When a Be atom occupying a Ga lattice site in gallium nitride (charge 0, spin 1/2, about C3v symmetry, nucleus: Ga with 4 N at 1.93 to 1.95 Å, 1.94 Å from the atom with the most spin, mean of 3 alike) is calculated with r2SCAN on HSE06 geometries (remark: the isotropic part lacks core polarization; in a test radical the isotropic part was over 25% off the all-electron value), the isotropic ⁶⁹Ga hyperfine coupling a is -96.3 MHz and the axial ⁶⁹Ga hyperfine coupling b (A∥ = a + 2b) is -0.46 MHz.